DFT results

NaRhSe2 in R-3m
functional: HSE06
calculated smallest valence-to-conduction band gap at the same k-point: 1.839 eV

Li2MgTiO4 in I-4m2
functional: HSEsol
calculated smallest valence-to-conduction band gap at the same k-point: 3.507 eV

CsAuSe3 in C2/c, (001) surface, 10.6 Å film
functional: PBEsol
calculated smallest valence-to-conduction band gap at the same k-point: 1.409 eV

MgCd2S3, (10-10) film, slab thickness ca. 10 Å, Miller indices {211} referred to the underlying cubic lattice
functional: N12-SX
calculated smallest valence-to-conduction band gap at the same k-point: 1.534 eV

AgGeSiP3 in Cm, (010) surface, 3.8 Å film
functional: HSE06
calculated smallest valence-to-conduction band gap at the same k-point: 1.634 eV

InGaPSb in Cm, (010) slab, 4.2 Å thin film
functional: HSE06
calculated smallest valence-to-conduction band gap at the same k-point: 2.231 eV

BeHg4Te5, (010) film, about 9 Å thick (on the ordered crystal's own axes), with Se for the outermost Te
functional: WC
calculated smallest valence-to-conduction band gap at the same k-point: 0.732 eV

Ag2CdSiS3Te in Cm, (010) surface, 15.7 Å film
functional: HSE06
calculated smallest valence-to-conduction band gap at the same k-point: 2.212 eV

Tl2ZnF4 in I4/mmm, (100) slab, 10.3 Å thin film
functional: PBEsol
calculated smallest valence-to-conduction band gap at the same k-point: 3.204 eV

Sr2PdO4 in Pbam, (010) slab, 4.9 Å thin film
functional: OFR2
calculated smallest valence-to-conduction band gap at the same k-point: 0.829 eV

Pb3SnSe4, (110) film, about 12 Å thick ({100} on the underlying cubic axes), with Cd for the outermost Sn
functional: HSE06
calculated smallest valence-to-conduction band gap at the same k-point: 1.091 eV

InGa2TeSe2 in Cm
functional: PBE0@PBE
calculated smallest valence-to-conduction band gap at the same k-point: 1.726 eV

MgHg2Te3 in Imm2, (010) slab, 13.8 Å thin film
functional: TASK
calculated smallest valence-to-conduction band gap at the same k-point: 1.562 eV

chalcopyrite copper gallium diselenide, (110) slab, 5.9 Å thin film
functional: HSE06
calculated smallest valence-to-conduction band gap at the same k-point: 1.903 eV
measured: bulk CuGaSe2 (I-42d): band gap = 1.68 eV (bulk)

CsAu2F7 in C2/c, (001) slab, 6.3 Å thin film
functional: HISS+SOC
calculated smallest valence-to-conduction band gap at the same k-point: 5.240 eV

AgAlS2 (silver aluminium sulfide) in Pna21
functional: optB88-vdW
calculated smallest valence-to-conduction band gap at the same k-point: 2.123 eV
measured: AgAlS2 (chalcopyrite, I-42d): band gap = 3.13 eV